tetragonal Hf₂Sb in I4/mmm by r²SCAN → interband part of Im ε(ω) at a photon energy of 0.5 eV 32, interband part of Im ε(ω) at a photon energy of 0.75 eV 22, interband part of Im ε(ω) at a photon energy of 1 eV 21, interband part of Im ε(ω) at a photon energy of 1.25 eV 20, interband part of Im ε(ω) at a photon energy of 1.5 eV 23, interband part of Im ε(ω) at a photon energy of 2 eV 21
orthorhombic Cm₂WN₄ in Fddd by r2SCAN shifted to the HSE06 gap → a-axis refractive index at 589 nm 2.91, index of refraction for b-polarized light (589 nm) 2.93, refractive index along the c axis at 589 nm 2.86
trigonal Na₃Bi₂Cl₉ in P321 by HSE06 → theoretical minimum direct band gap 4.33 eV, theoretical SOC-corrected band gap 2.98 eV, theoretical minimum vertical band gap in the presence of SOC 3.09 eV
Y4Ge5Si2 in P2/m by r²SCAN → product of resistivity and electron mean free path along the least favourable axis 37.7 ×10⁻¹⁶ Ω m²